First-principles data

* Cu$_{3}$Ag$_{5}$ (space group I4mm): PBEsol (remark: without LO-TO splitting) highest-frequency Γ mode without LO–TO splitting 211 1/cm
* C6H3F5O3Se (space group P-1): HSE06+D3(BJ) (remark: without LO-TO splitting) highest-frequency Γ mode without LO–TO splitting 3462 1/cm
* Zr3ZnN2 (space group P63/mmc): PET-MAD-S 1.6 (machine-learned potential) (remark: without LO-TO splitting) highest-frequency Γ mode without LO–TO splitting 494 1/cm
* TePCl (space group P3m1): LDA (remark: without LO-TO splitting) highest-frequency Γ mode without LO–TO splitting 357 1/cm
* Ni$_{2}$PtSc$_{4}$Ge (space group R-3m): PBEsol (remark: without LO-TO splitting) highest-frequency Γ mode without LO–TO splitting 255 1/cm
* GaAu$_{4}$Eu$_{2}$Ge$_{3}$ (space group P-4m2): MACE-MPA-0 (machine-learned potential) (remark: without LO-TO splitting) highest-frequency Γ mode without LO–TO splitting 192 1/cm
* GaK$_{6}$BAs$_{4}$ (space group C2): PET-MAD-S 1.6+D3(BJ) (machine-learned potential) (remark: without LO-TO splitting) highest-frequency Γ mode without LO–TO splitting 976 1/cm
* NpSe (space group Fm-3m): PBEsol (remark: without LO-TO splitting) highest-frequency Γ mode without LO–TO splitting 201 1/cm
* GaCr$_{4}$Mo (space group F-43m): HSE06 (remark: without LO-TO splitting) highest-frequency Γ mode without LO–TO splitting 393 1/cm
* Pt$_{3}$Nb (space group Pm-3m): PBEsol+D3(BJ) (remark: without LO-TO splitting) highest-frequency Γ mode without LO–TO splitting 187 1/cm
* AlInPAs (space group Pmn2$_{1}$): r2SCAN (remark: without LO-TO splitting) highest-frequency Γ mode without LO–TO splitting 421 1/cm
* La$_{4}$SbAs$_{2}$Te (space group P2/m): HSE12 (remark: without LO-TO splitting) highest-frequency Γ mode without LO–TO splitting 168 1/cm